Calculated properties

trigonal LiSe2Zr (space group P-3m1) (r2SCAN-optimized geometry) was studied in DFT (PBEsol) (remark: the lattice has imaginary phonons at 295 K in one or more functionals), where its product of bulk resistivity and electron mean free path for current along a, with constant mean free path equals 12.6 ×10⁻¹⁶ Ω m², its product of bulk resistivity and electron mean free path for current along c, with constant mean free path equals 72.7 ×10⁻¹⁶ Ω m² and its resistivity times electron mean free path (same λ for all states, from the directional mean of the conductivity) equals 17.4 ×10⁻¹⁶ Ω m². Within rev-vdW-DF2, adsorbed cyclo-CH2CH2CH2CH2CH2CH2 on the (10-11) surface of ruthenium (remark: this method missed its lab check) is found to have an adsorption energy E_ads (negative = bound) of -0.73 eV and a formation energy referenced to gas-phase CH4 and H2 of 3.08 eV. the asymmetric (0 1 -3)/(0 2 -1) GB (θ = 44°) in NiSi with the MnP structure was studied in r2SCAN + Landauer transport (remark: this method missed its lab check on pure metals' clean boundaries; may not be converged), where its RA equals 2.04 fΩ m², its mean probability of electron backscattering into the (0 1 -3) grain for incidence from that grain equals 50.3 %, its mean probability of electron backscattering into the (0 2 -1) grain for incidence from that grain equals 55.1 % and its area-normalized Landauer conductance equals 0.2583 ×10¹⁵ S/m². Within ωB97M-V//ωB97X-D3(BJ), gaseous SiF2ClBr (name: bromochlorodifluorosilane) is found to have a Si 3s character of the excess-electron orbital in the relaxed anion of 31 %, a Br 4p character of the excess-electron orbital in the relaxed anion of 22 %, a Si 3p character of the excess-electron orbital in the relaxed anion of 19 %, a Cl 3p character of the excess-electron orbital in the relaxed anion of 15 %, a F 2p character of the excess-electron orbital in the relaxed anion of 4 % and a weight of the relaxed anion's excess-electron orbital outside the span of the occupied free-atom shells of 6 %. Within PBEsol (partly with r2SCAN force constants) + T-matrix and Boltzmann transport, a Sb dopant on a Si site in 4H-silicon carbide (4H, hex. Si site, net charge +1, 1E+20 defects/cc, 300 K, relaxation-time approx., excl. free-carrier scattering) (remark: the same calculation in r2SCAN missed its lab check on dopants that give free carriers; the defect's scattering is probably a little low; from a small supercell, whose images affect the defect strongly) is found to have a frequency below which phonons carry 50% of the heat of 2.6 THz and a Λ_ph at 50% cumulative κ_ph of 700 nm. Within RPBE at r2SCAN's lattice, Si on Hf's site next to a vacancy of O in HfSiO4 (space group I41/amd) (charge +2, Cs symmetry, local vibrational mode: the 3rd highest of 5, mostly of atoms other than the defect's Si, in a phonon gap) (remark: its lab check passed, but had no case like this) is found to have an ω_harm (96-site cell) of 788 1/cm. An O atom (neighbours Ga at 1.87 Å (which has 4 O), Ga at 1.92 Å (3 O), In at 2.09 Å (5 O); 2.3 Å from the defect) at an O vacancy (charge 0; the missing O was bonded to 1 In, 1 Ga and 1 Zn; nearest metals Ga at 1.4 Å, Zn at 1.6 Å, In at 2.4 Å, Ga at 3.1 Å and In at 3.4 Å) in amorphous 1:3:2 indium-gallium-zinc oxide was studied in HSE06 ΔSCF on r2SCAN geometries (remark: not checked against measurements; a learned potential made the glass), where its O 1s XPS binding energy shift vs. the mean over O atoms in the defect-free film equals -0.13 eV. Within ωB97X-D3(BJ), gaseous MoOCl(OEt)⁻ (doublet, anion of: chloro(ethoxo)oxomolybdenum) is found to have a Hirshfeld spin population on the Cl atom of 0.06 and an OEt Hirshfeld spin population of 0.05. polar o-ZrO2 with 6.25% of the cations replaced by Lu and 1.56% of the O sites left vacant as compensation (single-domain (001) epitaxial film at +2% in-plane biaxial strain, single Zr30Lu2O63 SQS, 1 ∥ long axis, 3 ∥ polarization defined relative to the fluorite phase) was studied in DFT-LDA (remark: not checked against measurements), where its elastic modulus C11 equals 306 GPa, its elastic modulus C22 equals 360 GPa, its elastic modulus C33 equals 337 GPa, its elastic modulus C23 equals 115 GPa, its elastic modulus C13 equals 100 GPa and its elastic modulus C12 equals 108 GPa. Within r2SCAN ΔSCF on r2SCAN+rVV10 geometries, a surface O atom (bonded to Hf, and to Mo of the adsorbate; accepting an H bond from O; 0.1 Å above the adsorbate-free surface's top heavy atom) beside the adsorbed product of the step O-H* + MoO2Cl2 → O-MoO2Cl* + HCl on hydroxylated monoclinic HfO2 (-111) facet with 2.3 terminal OH and 2.3 μ-OH groups per nm² (adsorbed at an areal density of 0.76/nm²) (remark: its lab check passed, but had no case like this; the product may have lower forms) is found to have an O 1s core ionization energy (relative to the vacuum level of the surface with no adsorbate, calibrated using one experimental peak) of 536.30 eV, a ΔE_B(O 1s) relative to the substrate line of 1.10 eV, an initial-state O 1s chemical shift referenced to the substrate signal of 1.32 eV and a final-state relaxation term in BE(O 1s) − BE(substrate O 1s) of -0.22 eV. Within r2SCAN meta-GGA, an O atom (bonded to 3 In and 1 Zn; 3.19 Å from the defect) at an O vacancy holding one H (charge -1; as H on metal; the missing O was bonded to 1 Ga and 2 Zn; nearest metals Zn at 1.6 Å, Ga at 1.6 Å, Zn at 2.2 Å, Zn at 2.6 Å and In at 3.3 Å) in amorphous In-Ga-Zn oxide (In:Ga:Zn = 2:1:1) (remark: not checked against measurements; a learned potential made the glass; the structure isn't a minimum in HSE06; it may ionize in a larger cell; metals trap two of the electrons, and in HSE06 such forms are almost never as stable as charge +1; without the cell's charged background, about 0.2 eV higher per unit of positive charge; with the core hole its sign may differ) is found to have an initial-state ΔBE(O 1s) vs. the O mean in the defect-free film of -0.64 eV and a change in the atom's initial-state O 1s binding energy on introducing the defect of -0.39 eV. An O atom (bonded to 4 Zn; 2.43 Å from the defect) at an O vacancy (charge 0; the missing O was bonded to 1 In, 1 Ga and 2 Zn; nearest metals Zn at 1.5 Å, Ga at 2.0 Å, Zn at 2.3 Å, In at 2.9 Å and Ga at 3.3 Å) in am-InGaZnO4 was studied in LAK on r2SCAN geometries (remark: such values missed their lab check; a learned potential made the glass), where its ¹⁷O quadrupole coupling constant (C_Q) equals -1.57 MHz.